When WOBr4 (tungsten(VI) oxytetrabromide) [I4, No. 79] is calculated with the Bethe-Salpeter equation (on r²SCAN's bands), the total oscillator strength of the lowest bright exciton is 1.92 per nm³, the ΔEST is 663.1 meV, the oscillator strength f of the lowest-energy bright exciton, maximized over light polarization is 2.9 per nm³, the lowest singlet exciton binding energy from the Bethe–Salpeter equation is 0.452 eV and the energy separation from S1 to the first bright excitonic state is 38 meV.

We ran the Bethe-Salpeter equation (on r²SCAN's bands) on ZrWMoO8 (zirconium tungstomolybdate) [P3m1, No. 156] and found that its total oscillator strength of the lowest bright exciton is 0.13 per nm³, its ΔEST is 376.3 meV, its oscillator strength f of the lowest-energy bright exciton, maximized over light polarization is 0.2 per nm³, its lowest singlet exciton binding energy from the Bethe–Salpeter equation is 1.502 eV and its energy separation from S1 to the first bright excitonic state is 164 meV.